[r²SCAN+rVV10] bare Ru(0001) slab, full inhibitor layer of chlorotrimethylsilane (bound by SiMe3Cl → SiC3H8Cl* + ½ H2), supercell area 1.57 nm², surface density 2.5 molecules per nm² (remark: a molecule has in effect broken): mean length of the Si-Ru bonds to the surface = 2.34 Å, mean length of the C-Ru bonds to the surface = 2.23 Å, mean length of the Cl-Ru bonds to the surface = 2.55 Å, mean Bader charge of a molecule's largest adsorbed fragment = -0.40 e, change in the cell's dipole moment from the uninhibited surface (positive if its positive end points outward) = 1.33 e Å